Simulation summary

When the (100) surface plane of Pt₂AgZn₂ (No. 127) (3.7-Å-thick slab) is calculated with r2SCAN meta-GGA, the DOS near E_F (about ±0.2 eV) is 0.342 states/eV per atom.